Computed values

amorphous SiO2 with 4.1 OH per 100 Å² of surface, Mo(CO)6 adsorbed on a full inhibitor layer of butanoic acid (bound by nPrCOOH + OH* → C4H7O2* + H2O; 3.4 per nm²), less one molecule per cell,, 1.45 nm² supercell
functional: transition-state theory on optB88-vdW//r2SCAN+rVV10
remark: not checked against measurements; one patch of a glass that a learned potential made; the slab has a lower form; with estimated vibrations
Arrhenius E_des for intact molecular desorption at 250 °C: 0.78 eV
log10 of the rate coefficient for molecular desorption in s⁻¹ at 150 °C: 7.2
log10 of the rate coefficient for molecular desorption in s⁻¹ at 250 °C: 8.9
log10 of the rate coefficient for molecular desorption in s⁻¹ at 350 °C: 10.1

bare Ru(0001), MoOF4 adsorbed, 1.01 nm² cell
functional: transition-state theory on optB88-vdW//r2SCAN+rVV10
remark: not checked against measurements; the adsorbed molecule has a nearly broken bond
Arrhenius E_des for intact molecular desorption at 250 °C: 1.81 eV
log10 of the rate coefficient for molecular desorption in s⁻¹ at 150 °C: -4.0
log10 of the rate coefficient for molecular desorption in s⁻¹ at 250 °C: 0.2
log10 of the rate coefficient for molecular desorption in s⁻¹ at 350 °C: 3.0
log10 of the rate coefficient for molecular desorption in s⁻¹ at 450 °C: 5.0

amorphous Si3N4 surface with 4.3 NH2 nm⁻² and 4.3 NH nm⁻², tetrakis(dimethylamido)titanium adsorbed, 1.16 nm² supercell
functional: transition-state theory on HSE06-D3(BJ)//r2SCAN+rVV10
remark: not checked against measurements; one patch of a glass that a learned potential made; the slab has a lower form
Arrhenius E_des for intact molecular desorption at 250 °C: 0.94 eV
log10 of the rate coefficient for molecular desorption in s⁻¹ at 150 °C: 7.2
log10 of the rate coefficient for molecular desorption in s⁻¹ at 250 °C: 9.3
log10 of the rate coefficient for molecular desorption in s⁻¹ at 350 °C: 10.8
log10 of the rate coefficient for molecular desorption in s⁻¹ at 450 °C: 11.8

bare W(110), (cyclopentadienyl)trimethoxohafnium adsorbed on a full inhibitor layer of aniline (bound by aniline → C6H6N* + ½ H2; 2.0 per nm²), 1.48 nm² cell
functional: transition-state theory on optB88-vdW//r2SCAN+rVV10
remark: not checked against measurements; with estimated vibrations
Arrhenius E_des for intact molecular desorption at 250 °C: 1.07 eV
log10 of the rate coefficient for molecular desorption in s⁻¹ at 150 °C: 5.6
log10 of the rate coefficient for molecular desorption in s⁻¹ at 250 °C: 8.0
log10 of the rate coefficient for molecular desorption in s⁻¹ at 350 °C: 9.7

amorphous Al2O3 with 7.2 OH per 100 Å² of surface, trimethylaluminium adsorbed on a full inhibitor layer of acetic acid (bound by AcOH + OH* → C2H3O2* + H2O; 5.4 per nm²), 1.11 nm² supercell
functional: transition-state theory on HSE06-D3(BJ)//r2SCAN+rVV10
remark: not checked against measurements; one patch of a glass that a learned potential made; the reference layer relaxed to a lower form; the slab has a lower form; with estimated vibrations
Arrhenius E_des for intact molecular desorption at 250 °C: 1.25 eV
log10 of the rate coefficient for molecular desorption in s⁻¹ at 150 °C: 4.1
log10 of the rate coefficient for molecular desorption in s⁻¹ at 250 °C: 7.0
log10 of the rate coefficient for molecular desorption in s⁻¹ at 350 °C: 8.9